compound & case & method & remark & Arrhenius parameter E$_{a}$ of molecular desorption at 250 °C [eV] & log10 A (s⁻¹), molecular desorption, 250 °C & log10[k$_{des}$,mol (s⁻¹)] at 150 °C & log10[k$_{des}$,mol (s⁻¹)] at 250 °C \\
\hline
methylated a-SiO$_{2}$ (SiOCH model) with 2.8 Si-CH$_{3}$ and 1.4 OH per nm² & tetrakis(dimethylamido)hafnium adsorbed on a full inhibitor layer of bis(dimethylamino)dimethylsilane (bound by SiMe2(NMe2)2 + H* → SiC4H12N* + C2H7N; 0.7 per nm²), 1.45 nm² supercell & transition-state theory on r²SCAN+rVV10 & not checked against measurements; one patch of a glass that a learned potential made; the slab may have a lower form; with estimated vibrations & 0.70 & 19.1 & 10.7 & 12.3 \\